Computed values

When rubidium cadmium chloride (Pnma) is calculated with r2SCAN+rVV10, the elastic constant C$_{11}$ is 32.0 GPa, the elastic constant C$_{12}$ is 19.3 GPa, the elastic constant C$_{13}$ is 19.3 GPa, the elastic constant C$_{22}$ is 46.6 GPa, the elastic constant C$_{23}$ is 18.1 GPa and the elastic constant C$_{33}$ is 38.5 GPa.